We ran PBEsol on AlTa8ZrC6 (space group P-6m2) ((0001) plane strained biaxially by -1.6%) and found that its lattice constant a is 3.062 Å, its lattice constant c is 25.13 Å, its density is 13.33 g/cm³, its mean distance to the nearest neighbour is 2.267 Å, its shortest distance from Al to its first shell of neighbours is 2.861 Å and its longest distance from Al to its first shell of neighbours is 3.062 Å.
We ran r2SCAN on GaAl3Cd2S8 (space group C2) and found that its lattice constant a is 7.917 Å, its lattice constant b is 10.15 Å, its lattice constant c is 7.916 Å, its density is 3.301 g/cm³, its mean distance to the nearest neighbour is 2.299 Å and its β of the conventional cell is 90.00 °.
We ran PBEsol on Cu2Au3Pd2Si3 (space group P2/m) (under uniaxial strain of +1.6% in the [010] direction) and found that its lattice constant a is 5.752 Å, its lattice constant b is 2.882 Å, its lattice constant c is 9.468 Å, its density is 11.10 g/cm³, its mean distance to the nearest neighbour is 2.454 Å and its shortest distance from Cu to its first shell of neighbours is 2.360 Å.
We ran PBEsol on ZnCdO2 (space group Cm) (Cm configuration, 61% heteroatomic pairs) and found that its lattice constant a is 17.56 Å, its lattice constant b is 3.360 Å, its lattice constant c is 5.968 Å, its density is 6.275 g/cm³, its mean distance to the nearest neighbour is 2.025 Å and its β of the conventional cell is 108.9 °.
We ran r2SCAN on TiZr2Ta5Si4 (space group Cmm2) (-1% uniaxial strain along [010]) and found that its lattice constant a is 5.121 Å, its lattice constant b is 8.864 Å, its lattice constant c is 8.772 Å, its density is 10.40 g/cm³, its mean distance to the nearest neighbour is 2.629 Å and its shortest distance from Si to its first shell of neighbours is 2.561 Å.
When Zn4TeSe3 (space group P-43m) (at 4 GPa) is calculated with PBE, the lattice constant a is 5.725 Å, the density is 5.539 g/cm³, the mean distance to the nearest neighbour is 2.466 Å, the shortest distance from Te to its first shell of neighbours is 2.569 Å, the longest distance from Te to its first shell of neighbours is 2.569 Å and the change in volume is -6.315 %.
We ran r2SCAN on TiTa5Al6 (space group P2/m) (at 12 GPa) and found that its lattice constant a is 5.617 Å, its lattice constant b is 3.907 Å, its lattice constant c is 8.943 Å, its density is 10.02 g/cm³, its mean distance to the nearest neighbour is 2.765 Å and its mean distance from the Al site to its first shell of neighbours is 2.878 Å.
When MoTeO4 (space group Cmmm) is calculated with PBEsol, the lattice constant a is 6.798 Å, the lattice constant b is 6.801 Å, the lattice constant c is 3.292 Å, the density is 6.275 g/cm³ and the mean distance to the nearest neighbour is 2.041 Å.
Measurements on MgTiO3 (hexagonal, R-3) find a density of 4 g/cm³ (approximate). We ran PBE on MgTiO3 (space group I4/mcm) and found that its lattice constant a is 5.313 Å, its lattice constant c is 7.534 Å, its density is 3.753 g/cm³ and its mean distance to the nearest neighbour is 1.998 Å.
We ran PBEsol on Sn4PbSe5 (space group I4/mmm) ((001) plane strained biaxially by -1.2%) and found that its lattice constant a is 4.175 Å, its lattice constant c is 29.96 Å, its density is 6.847 g/cm³, its mean distance to the nearest neighbour is 2.953 Å, its shortest distance from Sn to its first shell of neighbours is 2.953 Å and its longest distance from Sn to its first shell of neighbours is 3.009 Å.
When Rh6NbGe6 (space group P6/mmm) is calculated with PBEsol, the lattice constant a is 5.351 Å, the lattice constant c is 7.850 Å, the density is 9.778 g/cm³ and the mean distance to the nearest neighbour is 2.520 Å.
Measurements on PdTi2 (I4/mmm) find a = 3.09, c = 10.04 Å (C11b). We ran PBE on MoSi2-type PdTi2 and found that its lattice constant a is 3.118 Å, its lattice constant c is 9.975 Å, its density is 6.925 g/cm³ and its mean distance to the nearest neighbour is 2.748 Å.